1. gallium zinc oxide (amorphous, 1 Ga per 2 Zn), O atom (bonded to 1 Ga and 2 Zn; 3.54 Å from the defect) at interstitial H (charge +1; as a hydroxyl; nearest metals Zn at 2.4 Å, Ga at 2.4 Å, Zn at 2.5 Å, Zn at 2.7 Å and Ga at 2.9 Å): r2SCAN (remark: not checked against measurements; a learned potential made the glass; without the cell's charged background, about 0.2 eV higher per unit of positive charge; with the core hole its sign may differ) initial-state oxygen 1s core-electron binding energy minus its mean value in the film without defects -0.25 eV, O 1s binding energy shift without final-state effects, relative to the same atom in the absence of the defect 0.17 eV
2. non-crystalline InGaZnO4, O atom (bonded to 2 In and 2 Ga; 2.86 Å from the defect) (the higher in shift of 2 such) at an O vacancy with one H 3.5 Å away (charge -1; as H on metal; the missing O was bonded to 3 In and 1 Zn; the metals nearest to the vacant site are Zn at 1.5 Å, Zn at 1.7 Å, Zn at 1.8 Å, Zn at 2.4 Å and Zn at 3.2 Å): r2SCAN (remark: not checked against measurements; a learned potential made the glass; metals trap two of the electrons, and in HSE06 such forms are almost never as stable as charge +1; includes a lasting rearrangement of the glass; without the cell's charged background, about 0.2 eV higher per unit of positive charge; with the core hole its sign may differ) initial-state oxygen 1s core-electron binding energy minus its mean value in the film without defects 0.36 eV, O 1s binding energy shift without final-state effects, relative to the same atom in the absence of the defect 0.24 eV
3. gallium zinc oxide (amorphous, 1 Ga per 5 Zn), O atom (bonded to 1 Ga and 3 Zn; 2.81 Å from the defect) at an O vacancy holding one H (charge +1; as H on metal; the missing O was bonded to 1 Ga and 2 Zn; nearest metals Ga at 1.8 Å, Zn at 1.9 Å, Zn at 2.4 Å, Zn at 3.3 Å and Zn at 3.6 Å): r2SCAN (remark: not checked against measurements; a learned potential made the glass; without the cell's charged background, about 0.2 eV higher per unit of positive charge; with the core hole its sign may differ) initial-state oxygen 1s core-electron binding energy minus its mean value in the film without defects 0.48 eV, O 1s binding energy shift without final-state effects, relative to the same atom in the absence of the defect 0.25 eV
4. amorphous phase of In-Ga-Zn-O with 3:1:1 cation stoichiometry, O atom (bonded to 1 In and 2 Zn; 3.94 Å from the defect) at interstitial H (charge -1; as H on metal; nearest metals Zn at 1.6 Å, In at 2.3 Å, In at 2.6 Å, Zn at 3.7 Å and Ga at 3.7 Å): r2SCAN (remark: not checked against measurements; a learned potential made the glass; usually not the lowest form at this charge; includes a lasting rearrangement of the glass; without the cell's charged background, about 0.2 eV higher per unit of positive charge; with the core hole its sign may differ) initial-state oxygen 1s core-electron binding energy minus its mean value in the film without defects -0.31 eV, O 1s binding energy shift without final-state effects, relative to the same atom in the absence of the defect 0.02 eV
5. amorphous phase of In-Ga-Zn-O with 1:3:2 cation stoichiometry, O atom (neighbours Ga at 1.82 Å (which has 3 O), Ga at 1.91 Å (4 O), Zn at 1.96 Å (4 O); 2.69 Å from the defect) at an O vacancy with one H 2.2 Å away (charge -1; as H on metal; the missing O was bonded to 3 Ga; the metals nearest to the vacant site are Ga at 1.6 Å, Ga at 1.6 Å, Ga at 2.5 Å, Ga at 3.2 Å and Ga at 3.3 Å): r2SCAN (remark: not checked against measurements; a learned potential made the glass; metals trap two of the electrons, and in HSE06 such forms are almost never as stable as charge +1; without the cell's charged background, about 0.2 eV higher per unit of positive charge; with the core hole its sign may differ) initial-state oxygen 1s core-electron binding energy minus its mean value in the film without defects -0.60 eV, O 1s binding energy shift without final-state effects, relative to the same atom in the absence of the defect -0.76 eV
6. indium zinc oxide (amorphous, 2 In per 1 Zn), O atom (bonded to 2 In and 2 Zn; 3.10 Å from the defect) at an O vacancy holding one H (charge -1; as H on metal; the missing O was bonded to 3 In; nearest metals In at 1.8 Å, In at 2.0 Å, In at 3.0 Å, In at 3.5 Å and Zn at 3.5 Å): r2SCAN (remark: not checked against measurements; a learned potential made the glass; it may ionize in a larger cell; metals trap two of the electrons, and in HSE06 such forms are almost never as stable as charge +1; includes a lasting rearrangement of the glass; without the cell's charged background, about 0.2 eV higher per unit of positive charge; with the core hole its sign may differ) initial-state oxygen 1s core-electron binding energy minus its mean value in the film without defects 0.26 eV, O 1s binding energy shift without final-state effects, relative to the same atom in the absence of the defect -0.03 eV
7. gallium zinc oxide (amorphous, 2 Ga per 1 Zn), O atom (neighbours Ga at 1.84 Å (which has 4 O), Ga at 1.87 Å (4 O), Ga at 1.95 Å (5 O)), sample 4, generated by quenching, no defect introduced: r2SCAN (remark: not checked against measurements; a learned potential made the glass) initial-state oxygen 1s core-electron binding energy minus its mean value in the film without defects 0.08 eV
8. amorphous In-Ga oxide (In:Ga = 3:1), O atom (bonded to 2 In and 1 Ga; to 3 In and 1 Ga without the defect; 2.85 Å from the defect) at an O vacancy holding one H (charge +1; as H on metal; the missing O was bonded to 3 In and 1 Ga; nearest metals Ga at 1.8 Å, In at 2.2 Å, In at 2.3 Å, In at 2.8 Å and Ga at 3.4 Å): r2SCAN (remark: not checked against measurements; a learned potential made the glass; without the cell's charged background, about 0.2 eV higher per unit of positive charge; with the core hole its sign may differ) initial-state oxygen 1s core-electron binding energy minus its mean value in the film without defects -0.13 eV, O 1s binding energy shift without final-state effects, relative to the same atom in the absence of the defect 0.12 eV